DFT-HSE06 gives the complex formed by a beryllium dopant on an aluminum site and a calcium dopant on an aluminum site in wurtzite AlN (in its lowest form at each charge) (remark: the pair may not be bound; not checked against measurements) a change in defect formation energy at -1.5% volumetric strain under hydrostatic deformation, charge state -2, Fermi level at the VBM of 170 meV, a change in defect formation energy at +1.5% volumetric strain under hydrostatic deformation, charge state -2, Fermi level at the VBM of -176 meV, a formation energy at -2% (001) biaxial strain relative to the unstrained crystal, charge state -2, Fermi level at the valence band maximum of 755 meV, a formation energy at +2% (001) biaxial strain relative to the unstrained crystal, charge state -2, Fermi level at the valence band maximum of -869 meV, an E_form(ε = -1%) − E_form(ε = 0), uniaxial σ ∥ [100], q = -2, E_F = E_V, lowest-energy orientation of 147 meV and an E_form(ε = +1%) − E_form(ε = 0), uniaxial σ ∥ [100], q = -2, E_F = E_V, lowest-energy orientation of -156 meV.